Relaxed structures from a DFT study of the gas-phase addition MoO2(acac)2 + BH3 → MoH(O)(BH2O)(acac)2; acac: acetylacetonate

They can include metastable forms and fragments. Learned potentials proposed many of the starting structures.

A free molecule (1 B, 10 C, 17 H, 1 Mo and 6 O atoms, singlet), relaxed in ωB97X-D3(BJ):
35
pbc="F F F"
Mo 0.561 -0.888 1.249
B 3.439 0.158 1.129
H 3.107 1.325 1.149
H 4.606 -0.139 1.028
O 2.541 -0.824 1.21
C 0.884 2.83 -1.162
H 1.983 2.794 -1.11
H 0.548 3.868 -1.036
H 0.589 2.456 -2.153
C 0.336 1.908 -0.104
O 0.584 0.675 -0.26
C -0.428 2.428 0.961
H -0.632 3.499 0.975
C -1.062 1.626 1.916
C -2.069 2.22 2.867
H -1.734 2.045 3.9
H -2.213 3.295 2.701
H -3.029 1.696 2.741
O -0.883 0.371 2.066
C -3.042 -1.514 -1.201
H -3.372 -0.477 -1.035
H -3.263 -1.811 -2.235
H -3.604 -2.152 -0.503
C -1.575 -1.612 -0.879
O -1.268 -1.313 0.322
C -0.655 -2.033 -1.845
H -1.004 -2.266 -2.85
C 0.675 -2.301 -1.501
C 1.614 -2.94 -2.488
H 2.467 -2.264 -2.648
H 1.127 -3.16 -3.448
H 2.012 -3.869 -2.051
O 1.186 -2.065 -0.357
H 1.168 0.353 2.128
O 0.405 -1.919 2.525

The reactants' complex (1 B, 10 C, 17 H, 1 Mo and 6 O atoms, singlet), relaxed in ωB97X-D3(BJ):
35
pbc="F F F"
Mo -0.907 0.284 1.28
C 0.119 -0.881 -2.926
H -0.694 -0.305 -3.4
H 0.223 -1.841 -3.449
H 1.043 -0.291 -3.004
C -0.261 -1.049 -1.482
O 0.051 -0.13 -0.69
C -0.96 -2.23 -1.074
H -1.181 -2.985 -1.829
C -1.32 -2.489 0.226
C -1.97 -3.779 0.633
H -1.367 -4.254 1.422
H -2.959 -3.559 1.062
H -2.082 -4.468 -0.215
O -1.13 -1.667 1.23
C 1.183 3.861 0.088
H 0.607 3.892 -0.85
H 0.7 4.558 0.789
H 2.219 4.173 -0.095
C 1.098 2.471 0.645
O -0.098 2.078 0.906
C 2.236 1.699 0.871
H 3.211 2.12 0.634
C 2.169 0.434 1.482
C 3.422 -0.316 1.839
H 3.417 -1.282 1.311
H 3.412 -0.532 2.918
H 4.331 0.242 1.58
O 1.079 -0.144 1.786
O -2.288 0.706 0.345
O -1.373 0.51 2.857
B -2.901 1.211 -1.016
H -4.091 1.342 -0.822
H -2.312 2.262 -1.21
H -2.628 0.359 -1.844

An intermediate (1 B, 10 C, 17 H, 1 Mo and 6 O atoms, singlet), relaxed in ωB97X-D3(BJ):
35
pbc="F F F"
Mo -1.608 0.418 0.586
C 0.711 -0.774 -2.926
H 0.073 -0.36 -3.721
H 1.214 -1.68 -3.29
H 1.46 -0.008 -2.672
C -0.133 -1.039 -1.709
O -0.761 -0.018 -1.261
C -0.229 -2.311 -1.152
H 0.321 -3.139 -1.597
C -1.176 -2.569 -0.144
C -1.475 -3.978 0.29
H -1.262 -4.065 1.367
H -2.55 -4.171 0.155
H -0.891 -4.721 -0.268
O -1.855 -1.671 0.442
C 2.76 -0.249 1.259
H 2.761 -0.317 2.358
H 2.704 -1.277 0.869
H 3.687 0.229 0.919
C 1.527 0.498 0.824
O 0.42 -0.01 1.174
C 1.637 1.687 0.083
H 2.63 2.063 -0.159
C 0.53 2.466 -0.282
C 0.73 3.778 -0.994
H 0.256 4.58 -0.408
H 0.214 3.735 -1.966
H 1.792 4.012 -1.149
O -0.693 2.18 -0.06
O -3.04 0.907 -0.077
O -2.107 -0.167 2.264
B -1.993 1.138 2.853
H -3.032 1.684 3.141
H -0.997 1.332 3.515
H -1.627 1.818 1.733
